{"compound": "La2ScZrP4", "space_group": "P2/m", "method": "r²SCAN", "interband ε2 (0.5 eV)": 2.0, "interband ε2 (0.75 eV)": 0.96, "interband ε2 (1 eV)": 0.74, "interband ε2 (1.25 eV)": 5.6, "interband ε2 (1.5 eV)": 6.8, "interband ε2 (2 eV)": 11}
{"compound": "orthorhombic LaRh5As2 (lanthanum rhodium arsenide)", "space_group": "Immm, orthorhombic", "method": "r²SCAN", "interband ε2 (0.5 eV)": 40, "interband ε2 (0.75 eV)": 38, "interband ε2 (1 eV)": 39, "interband ε2 (1.25 eV)": 40, "interband ε2 (1.5 eV)": 33, "interband ε2 (2 eV)": 23}
{"compound": "tetragonal Y-Mg-Fe compound Y2Mg2Fe", "space_group": "I4/mmm, tetragonal", "method": "r²SCAN", "interband ε2 (3 eV)": 9.2, "interband ε2 (5 eV)": 4.4}
{"compound": "orthorhombic Ca-Pd-In compound Ca2PdIn3", "space_group": "Pmm2, orthorhombic", "method": "r²SCAN", "interband ε2 (0.5 eV)": 21, "interband ε2 (0.75 eV)": 24, "interband ε2 (1 eV)": 24, "interband ε2 (1.25 eV)": 14, "interband ε2 (1.5 eV)": 20, "interband ε2 (2 eV)": 20}
{"compound": "LaMg4Pd", "space_group": "Pmma", "method": "r²SCAN", "interband ε2 (0.5 eV)": 76, "interband ε2 (0.75 eV)": 46, "interband ε2 (1 eV)": 41, "interband ε2 (1.25 eV)": 33, "interband ε2 (1.5 eV)": 25, "interband ε2 (2 eV)": 16}
{"compound": "tetragonal V-Cr-Au compound V5Cr4Au", "space_group": "P4/mmm, tetragonal", "method": "r²SCAN", "interband ε2 (0.5 eV)": 81, "interband ε2 (0.75 eV)": 46, "interband ε2 (1 eV)": 34, "interband ε2 (1.25 eV)": 28, "interband ε2 (1.5 eV)": 21, "interband ε2 (2 eV)": 22}
{"compound": "Hf2SbAs", "space_group": "R3m", "method": "r²SCAN", "interband ε2 (3 eV)": 14, "interband ε2 (5 eV)": 10}
{"compound": "tetragonal BiPuO4 (bismuth plutonium oxide)", "space_group": "I41/amd, tetragonal", "method": "r²SCAN+U", "interband ε2 (0.5 eV)": 17, "interband ε2 (0.75 eV)": 7.5, "interband ε2 (1 eV)": 5.0, "interband ε2 (1.25 eV)": 4.3, "interband ε2 (1.5 eV)": 4.7, "interband ε2 (2 eV)": 2.1}
{"compound": "monoclinic La-Mg-Ga compound La3Mg7Ga4", "space_group": "C2/m, monoclinic", "method": "r²SCAN", "interband ε2 (0.5 eV)": 66, "interband ε2 (0.75 eV)": 43, "interband ε2 (1 eV)": 41, "interband ε2 (1.25 eV)": 36, "interband ε2 (1.5 eV)": 28, "interband ε2 (2 eV)": 21}
{"compound": "orthorhombic La-Sc-Ag compound La2ScAg", "space_group": "Imm2, orthorhombic", "method": "r²SCAN", "interband ε2 (3 eV)": 8.3, "interband ε2 (5 eV)": 4.3}
{"compound": "monoclinic Sr-Zn-Al compound Sr2ZnAl2", "space_group": "C2/m, monoclinic", "method": "r²SCAN", "interband ε2 (0.5 eV)": 53, "interband ε2 (0.75 eV)": 31, "interband ε2 (1 eV)": 27, "interband ε2 (1.25 eV)": 26, "interband ε2 (1.5 eV)": 23, "interband ε2 (2 eV)": 15}
{"compound": "FeZn3", "space_group": "Pm-3m", "method": "r²SCAN", "interband ε2 (3 eV)": 13, "interband ε2 (5 eV)": 10}
{"compound": "tetragonal Y2FePdC (yttrium iron palladium carbide)", "space_group": "P4/mmm, tetragonal", "method": "r²SCAN", "interband ε2 (0.5 eV)": 30, "interband ε2 (0.75 eV)": 26, "interband ε2 (1 eV)": 22, "interband ε2 (1.25 eV)": 18, "interband ε2 (1.5 eV)": 17, "interband ε2 (2 eV)": 16}
{"compound": "tetragonal Sr-Ag-In-Sn compound Sr2Ag4In3Sn", "space_group": "P-4m2, tetragonal", "method": "r²SCAN", "interband ε2 (0.5 eV)": 97, "interband ε2 (0.75 eV)": 43, "interband ε2 (1 eV)": 29, "interband ε2 (1.25 eV)": 30, "interband ε2 (1.5 eV)": 24, "interband ε2 (2 eV)": 11}
{"compound": "tetragonal Nb-Mo-Rh compound NbMoRh6", "space_group": "P4/mmm, tetragonal", "method": "r²SCAN", "interband ε2 (0.5 eV)": 22, "interband ε2 (0.75 eV)": 51, "interband ε2 (1 eV)": 68, "interband ε2 (1.25 eV)": 64, "interband ε2 (1.5 eV)": 62, "interband ε2 (2 eV)": 55}
{"compound": "cubic La-Ag-Zn compound La2AgZn", "space_group": "Fm-3m, cubic", "method": "r²SCAN", "interband ε2 (0.5 eV)": 41, "interband ε2 (0.75 eV)": 30, "interband ε2 (1 eV)": 24, "interband ε2 (1.25 eV)": 27, "interband ε2 (1.5 eV)": 21, "interband ε2 (2 eV)": 16}